Within r²SCAN with HSE06 band edges, a ScCo/AlSb(001) Schottky junction (remark: this method failed its lab check) is found to have a Schottky barrier to the conduction band of 0.85 eV and a Schottky barrier to the valence band of 0.72 eV.
HoAs(100) [Fm$\bar{3}$m] grown on FeNi$_{3}$(100) [Pm$\bar{3}$m] was studied in r²SCAN+rVV10, where its ideal work of separation equals 2.59 J/m², its minimum atom–atom distance between film and substrate equals 2.33 Å and its contact potential difference (CPD) equals -0.82 eV.
Within r²SCAN+rVV10 with HSE06 band edges, a SrCaGe(001) [Pnma]/Al$_{2}$O$_{3}$(0001) [R$\bar{3}$c] junction is found to have a hole barrier from SrCaGe into Al$_{2}$O$_{3}$ of 6.23 eV and an electron barrier from Al$_{2}$O$_{3}$ into SrCaGe of -1.11 eV.
Within r²SCAN+rVV10, Sr$_{2}$In$_{2}$O$_{5}$(100) [Ima2] grown on SrZrO$_{3}$(010) [Pnma] is found to have an ideal work of separation of 1.80 J/m², a minimum atom–atom distance between film and substrate of 2.00 Å and an interface dipole barrier of 0.30 eV.
a bilayer with PtSe$_{2}$ on top of arsenene was studied in HSE06 with r²SCAN's spin-orbit shift, where its calculated energy gap of arsenene equals 2.117 eV and its calculated energy gap of PtSe$_{2}$ equals 1.741 eV.
Within r²SCAN+rVV10 with HSE06 band edges, I-42d AgInSe2(103) on I-42d MgGeAs2(100) is found to have a hole barrier from AgInSe$_{2}$ into MgGeAs$_{2}$ of -0.26 eV and an electron barrier from MgGeAs$_{2}$ into AgInSe$_{2}$ of -0.89 eV.
Within r²SCAN+rVV10 with HSE06 band edges, R-3m BaGeF6(11-20) on P-3m1 Ge2Sb2Te5(0001) is found to have a hole barrier from BaGeF$_{6}$ into Ge$_{2}$Sb$_{2}$Te$_{5}$ of -5.94 eV and an electron barrier from Ge$_{2}$Sb$_{2}$Te$_{5}$ into BaGeF$_{6}$ of 2.28 eV.
P-4m2 InGaSb2(100) [zincblende (110)] on F-43m InSb(110) was studied in r²SCAN+rVV10, where its work of separation W$_{sep}$ equals 1.16 J/m², its d$_{min}$ across the interface equals 2.67 Å and its interface dipole potential step equals 0.11 eV.